Simulation summary

According to DFT-r2SCAN, La6CrGe2S14 (space group P1) has an isochoric specific heat capacity (298 K) of 0.356 J/(g K).
At the DFT-r2SCAN level, diopside (calcium magnesium disilicate) (space group C2/c, no. 15) (calculated at 300 K) shows a phonon frequency at 50% of cumulative κ_lat (grain size 100 nm) of 135 cm⁻¹ and a phonon frequency at 90% of cumulative κ_lat (grain size 100 nm) of 380 cm⁻¹.
According to HSE06 + SOC, free holes in AgP15 (space group P-1, no. 2) has a Seebeck coefficient α for a doping density of 1e+18/cm³ at 600 K of 652 μV/K, a Seebeck coefficient α for a doping density of 1e+19/cm³ at 600 K of 454 μV/K, a Seebeck coefficient α for a doping density of 1e+20/cm³ at 600 K of 258 μV/K and a Seebeck coefficient α for a doping density of 1e+21/cm³ at 600 K of 66 μV/K.
According to r2SCAN+U and HSE06, IrNiLaO6 (space group P312, no. 149) has a high-frequency dielectric constant ε∞ of 6.79, an ionic dielectric constant ε_ion of 15.7, a RI of 2.61, an optical anisotropy Δn of 0.522, a R (below Eg) of 0.198 and an electronic polarisability of 18.4 Å³ per formula unit.
At the r2SCAN + SOC level, Zn2TeSe (space group Cm, no. 8) shows a thermoelectric power of the undoped crystal at 900 K with density-of-states scattering of -818 μV/K.
At the r2SCAN+rVV10 level, Rb6I5 (space group C2/m) shows an rms displacement u_rms of Rb along [100] at T = 298 K of 0.214 Å, a root mean square displacement (RMSD) of Rb along the crystallographic b axis at 298 K of 0.214 Å, a Rb c-axis RMS displacement at 298 K of 0.220 Å, an rms displacement u_rms of I along [100] at T = 298 K of 0.205 Å, a root mean square displacement (RMSD) of I along the crystallographic b axis at 298 K of 0.205 Å and an I c-axis RMS displacement at 298 K of 0.211 Å.
At the DFT-r2SCAN level, B2 cobalt monoaluminide (space group Pm-3m, no. 221) shows a direction-averaged coefficient of linear thermal expansion (CLTE) at 300 K of 9.6 10⁻⁶/K, a mean CLTE, 300 K to 1000 K of 10.8 10⁻⁶/K, a direction-averaged linear thermal expansivity at 300 K from a full quasi-harmonic calculation of 10.1 10⁻⁶/K, a mean Gruneisen coefficient γ(300 K) of 1.56, an isochoric temperature derivative of pressure at 300 K of 4.9 MPa/K and a relative volume increase due to zero-point motion of 0.69 % of volume.
According to DFT-r2SCAN, CrAlZnS4 (space group Imma, no. 74) has a percent a-axis strain at 1% volumetric strain of 0.34, a Δb/b (%) per 1% ΔV/V of 0.34 and a linear strain along c (%) per 1% increase in volume of 0.32.